Computed values

## Na2SrThTe4 in P2/m, Cl substituting for Te (next to 3 Na, 1 Sr and 2 Th), 1 in 16
hybrid DFT (HSE06) results
lattice constant a: 7.941 Å
b-axis length: 4.558 Å
cell parameter along the c axis: 7.998 Å
doped-site bond distance d_avg, averaged over the 6 nearest neighbours: 3.398 Å
lattice volume change on a per-atom basis: -0.815 %

## thortveitite-type scandium digermanate, substitutional cadmium on the scandium site (Cd_Sc), 1 of 6 replaced
DFT (r2SCAN) results
lattice constant a: 6.622 Å
b-axis length: 8.752 Å
cell parameter along the c axis: 4.919 Å
doped-site bond distance d_avg, averaged over the 6 nearest neighbours: 2.363 Å
lattice volume change on a per-atom basis: 1.317 %